Task: estimate the r2SCAN result for the (110) facet of Ca$_3$Zr$_2$O$_7$ (Cmc2$_1$).
Answer: specific surface energy 1.16 J/m2

Task: estimate the r2SCAN result for the (211) facet of MgPt$_2$ (Fd$\bar{3}$m).
Answer: specific surface energy 1.34 J/m2

Q: What does r²SCAN+rVV10 give for the (10$\bar{1}$) facet of beryllium diphosphide (C2/c)?
A: The specific surface energy is 1.26 J/m2.

Task: estimate the r²SCAN+rVV10 result for the (101) facet of BaCaSi (Pnma).
Answer: specific surface energy 0.68 J/m2

Q: What does r2SCAN give for the (10$\bar{1}$1) facet of Fe$_7$Pt$_6$ (R$\bar{3}$m)?
A: The specific surface energy is 1.94 J/m2.

Task: estimate the r2SCAN result for the (131) facet of Mn$_2$CoAl$_2$B$_2$ (Cmmm).
Answer: specific surface energy 2.32 J/m2

Task: estimate the r2SCAN result for the (100) facet of BaRh$_2$Ga$_3$ (Cmcm).
Answer: specific surface energy 0.93 J/m2

Task: estimate the r2SCAN result for the (001) surface of BaSrZr2O6 (Cmmm).
Answer: specific surface energy 1.16 J/m2